DFT results

According to BEEF-vdW, the (100) facet of tetragonal tetraberyllium boride (Be4B) in P4/nmm (film 6.7 angstroms in thickness) has a computed electronic band gap of 0.0 eV.

At the HSE06 level, the tetragonal CaAl4 (100) surface in I4/mmm (film 10.7 angstroms in thickness) shows a computed electronic band gap of 0.0 eV.

At the HSE06 level, trigonal ordered Cs1.5Rb1.5Bi in P3m1 (remark: doubtful) shows a computed electronic band gap of 0.4 eV.

At the r2SCAN+SOC level, the hexagonal Sc3Pt3CuGe2 (10-10) surface in P-62m (film 17.0 angstroms in thickness) shows a computed electronic band gap of 0.0 eV.

According to HSE06, the (11-20) facet of hexagonal vanadium digermanide (VGe2) in P6_222 (film 4.0 angstroms in thickness) has a computed electronic band gap of 0.0 eV.

According to r2SCAN, monoclinic YSc4N5 in C2/m has a computed electronic band gap of 0.4 eV.

According to r2SCAN, tetragonal Ni18Al4GaSi in I4/mmm has a computed electronic band gap of 0.0 eV.

According to HSE06, a (001)-oriented film of Zr3NbBi (≈11-Å-thick layer with the outermost Bi substituted by Sb, indices in the ordered crystal's lattice basis) has a computed electronic band gap of 0.0 eV.

At the r2SCAN level, the orthorhombic ordered Hg0.6Zn0.4Te (100) surface in Imm2 (film 8.9 angstroms in thickness) shows a computed electronic band gap of 1.3 eV.

At the LDA level, tetragonal Hf2TaSi2 in P4/mbm shows a computed electronic band gap of 0.0 eV.

At the HSE06 level, tetragonal Rb2NaMnF6 in I4/mmm shows a computed electronic band gap of 3.6 eV.

According to LDA, the (110) surface of Rb2LiAlH6 in Fm-3m (8.4 Å film) has a computed electronic band gap of 1.8 eV.